Ca$_{3}$MgIr$_{3}$ (space group Cmcm); r²SCAN; bulk modulus B 75 GPa
Co$_{3}$SnO$_{8}$ (space group P6$_{3}$mc); r2SCAN+U; bulk modulus B 152 GPa